* clean molybdenum (110) surface, MoOF4 adsorbed on a full inhibitor layer of aniline (bound by aniline → C6H6N* + ½ H2; 2.6 per nm²), less one molecule per cell,, cell footprint 1.54 nm²: r²SCAN+rVV10 nearest-neighbor distance from the molecule's O to surface Mo 2.08 angstrom, shortest Mo_mol···Mo_surf contact 2.58 angstrom, h(Mo) of the precursor above the uppermost heavy atom of the unperturbed layer -0.1 angstrom, adsorbate net charge from Bader analysis -2.15 e